Computed values

a-InGaZnO4, In atom (bonded to 6 O at 2.07 to 2.32 Å), defect-free, quenched sample 4 by r²SCAN with semicore states (remark: such values missed their lab check, which had only other elements; a learned potential made the glass) → quadrupole coupling C_Q of ¹¹⁵In -215 MHz